r²SCAN+rVV10 predicts that C12H16Cl3Cu3N4 (No. 2) has an electron effective mass of 8.90 m_e. r²SCAN+rVV10 predicts that SnAg2BaTeSe3 (No. 1) has an electron effective mass of 0.47 m_e.